Simulation summary

With r2SCAN on HSE06 geometries, we obtain for C on O's site next to Ti on Hf's site in HfO2 (Pca21) (charge -1, spin 1/2, on the O site with 3 Hf at a mean 2.10 Å, about C1 symmetry, nucleus: Ti with 1 C at 1.89 Å and 6 O at 2.07 to 2.38 Å, part of the defect, 1.89 Å from the atom with the most spin) (remark: not checked against measurements; this charge is never the stable one; the electron may be partly the host's own) a ⁴⁷Ti quadrupolar coupling constant of -50.9 MHz.
Calculations on an Al atom (bonded to 3 N at 1.85 to 1.86 Å; 2.0 Å from the defect's centre; 6.1 Å into the Al0.25Ga0.75N from the interface at the N face (000-1) of GaN) at an N vacancy (charge +1; 6.1 Å into the Al0.25Ga0.75N from the interface at the Ga face (0001) of GaN) in a stack of pseudomorphic Al0.25Ga0.75N/GaN(0001) with HSE06 ΔSCF (remark: atoms' shifts narrowly missed their lab check; one small model of the interface; the alloy is an ordered stand-in; the frozen core made Al's shifts 12% off in test molecules) yield an Al 2p binding energy shift referenced to the average in the interior of defect-free Al0.25Ga0.75N of 0.82 eV.
Calculations on the Mg-Cl pair (Mg_Al–Cl_O) in α-Al2O3 (R-3c) (charge +1, spin 1/2, about C1 symmetry, nucleus: Al with 6 O at 1.82 to 2.03 Å, 1.86 Å from the atom with the most spin) with DD-PBE0 on HSE06 geometries (remark: this charge is never the stable one) yield a ²⁷Al nuclear quadrupole coupling constant (NQCC) of -3.21 MHz and a local spin population from Voronoi analysis of -0.010 electrons.
With ωB97M-V/SMD//B3LYP-D4, we obtain for the oxidation of the Si-Si bond in the silicon cluster model Si(SiH3)(OH)2-SiH3 by H2O2 in aqueous solution (single-step oxidation, etchant concentration 1 mol L⁻¹, no added explicit H2O) (remark: this method missed its lab check) a G(reactant complex) − G(separated reactants) at 25 °C of 21.5 kJ/mol and a Gibbs free energy of the product complex relative to the separated reactants at 25 °C of -538.7 kJ/mol.
Calculations on CH3CHCH/NiAl(100) (Al-terminated) with r2SCAN+rVV10//rev-vdW-DF2 (remark: the same calculation in rev-vdW-DF2 missed its lab check) yield an E_form using CH4 gas and H2 gas as references of 2.04 eV.
Calculations on gaseous MnMe(CO)2 (name: dicarbonyl(methyl)manganese) with G0W0@ωB97X-D3(BJ)//ωB97X-D3(BJ) (remark: not checked against measurements) yield an ionization energy of occupied level 7, counted from the highest, degenerate levels grouped of 12.8 eV, an ionization energy of occupied level 8, counted from the highest, degenerate levels grouped of 12.9 eV, an ionization energy of occupied level 9, counted from the highest, degenerate levels grouped of 12.9 eV, an ionization energy of occupied level 10, counted from the highest, degenerate levels grouped of 14.8 eV, an ionization energy of occupied level 11, counted from the highest, degenerate levels grouped of 15.2 eV and an ionization energy of occupied level 12, counted from the highest, degenerate levels grouped of 15.9 eV.
With RPBE//rev-vdW-DF2, we obtain for NH3 adsorbed on Ru(0001) precovered with 2.9 CH2CHCH2 per nm² (1.02 nm² cell) (remark: the same calculation in rev-vdW-DF2 missed its lab check on clean surfaces) an energy of adsorption (negative = exothermic) of -0.04 eV and an adsorption energy relative to that on the clean surface (positive = destabilized) of 0.60 eV.
With r2SCAN with HSE06 band edges, we obtain for Mg-site Pb in rutile MgF2 (P42/mnm) (remark: such peaks were too low in GaN) a PL peak position for radiative electron capture by the +1 charge state of 4.81 eV.
With DFT-PBEsol, we obtain for the band of the O-H stretch of weakly hydrogen-bonded OH bonded to Si (one mode per cell) at the reacting site before the step O-SiMe3* + ZrCp(NMe2)3 → O-Zr(C5H5)(NMe2)2* + SiMe3(NMe2) (earlier: SiMe3(NMe2) binds at O-H and loses NMe2 as HNMe2) on (101) surface of α-cristobalite SiO2 with 4.9 Q³ silanols/nm² (A_cell = 1.6 nm²) (remark: such values missed their lab check in r2SCAN+rVV10) a harmonic wavenumber of 3491 cm^-1.
Calculations on random substitution of copper by rhodium in cubic Cu (Fm-3m) (concentration of 12.0 per 100 host sites, no thermal vibrations, isotropic average) with PBEsol + Kubo-Greenwood yield a residual resistivity ρ_0 of 42.5 micro-ohm cm and a ρ_res/c (c = defect concentration) of 3.5 μΩ cm per % of sites.
Calculations on C on Si's site near the interface of nitrided SiO2 on the polar faces of 4H-SiC (0.7 Å deep on the 4H-SiC side of interface 1, nitrided SiO2/Si-face 4H-SiC(0001)) with DFT (r2SCAN) (remark: one site in one model; one charge is only metastable; the same calculation in HSE06 missed its lab check) yield a thermodynamic charge-state transition energy (0/-2) measured from the valence band top of 4H-SiC of 2.61 eV and a thermodynamic charge-state transition energy (-1/-2) measured from the valence band top of 4H-SiC of 2.76 eV.
With hybrid DFT (HSE06), we obtain for Cu on Ge's site in rutile GeO2 (P42/mnm) (net spin 2 μB at charge -1 and 1 μB at charge -2) (remark: such barriers missed their lab check, and real ones can be far lower) a height of the crossing point above the initial-state minimum in the configuration coordinate diagram, electron capture at q = -1 of 0.05 eV, an activation barrier for capture of an electron at charge -1, Marcus model of 0.06 eV, a classical h⁺ capture barrier (CCD curve crossing, q_initial = -2) of 0.86 eV and an activation barrier for capture of a hole at charge -2, Marcus model of 0.75 eV.
With DFT (r2SCAN), we obtain for a Zn atom (bonded to 4 O; 3.81 Å from the defect) at an O vacancy holding two H (charge +2; as one H on metal and a hydroxyl; the missing O was bonded to 1 In, 1 Ga and 2 Zn; nearest metals Ga at 1.9 Å, Zn at 2.0 Å, In at 2.6 Å, Ga at 3.3 Å and Zn at 3.5 Å) in amorphous phase of In-Ga-Zn-O with 1:1:4 cation stoichiometry (remark: not checked against measurements; a learned potential made the glass; the structure isn't a minimum in HSE06; without the cell's charged background, about 0.2 eV higher per unit of positive charge; with the core hole its sign may differ) a Zn 1s XPS binding energy shift (initial-state approximation) referenced to the mean of all Zn sites in the defect-free film of -0.01 eV and a Zn 1s BE shift (initial state only, same atom, defective minus pristine) of -0.04 eV.
With ωB97X-D3(BJ), we obtain for the gas-phase oxidative addition Ru(CO)3 + GeH4 → RuH(GeH3)(CO)3 a ΔS_TS (298 K, 1 bar, singlet, step 2 of 2, vs. separated reactants) of -154.9 J/(mol K) and a vibrational zero-point term in H(TS) − H(separated reactants) for elementary step 2 of 2 along the singlet route of -2.3 kJ/mol.
Calculations on the reaction Rh(EtCp)(chd)* → Rh(chd)* + (EtCp)* on Rh(111) precovered with 7.6 O per nm² (1.57 nm² cell, chd: 1,3-cyclohexadiene) with rev-vdW-DF2 (remark: this method missed its lab check on clean surfaces' barriers; the layer rearranges into a lower form than its reference; includes a transfer of charge that depends on the cell, and is probably overstated; the layer has a lower arrangement that the search missed; counts from the reactant's rearranged layer; the top may be too high, as its layer is in a higher form than the reactant's; the search may have missed a lower arrangement of the layer; DFT didn't follow the whole path) yield an E_TS − E_IS, with the adsorbed reactant as initial state of 1.27 eV.
With PBEsol on HSE06 geometries, we obtain for Ca on Al's site next to Zr on Al's site in wurtzite AlN (P63mc) (charge -1, spin 1/2, about Cs symmetry, nucleus: Al with 4 N at 1.84 to 1.90 Å, 3.21 Å from the atom with the most spin, mean of 2 alike) (remark: the isotropic part lacks core polarization) an a_iso(²⁷Al) of 43.1 MHz and a ²⁷Al anisotropic hyperfine constant b (A∥ = a + 2b) of 1.76 MHz.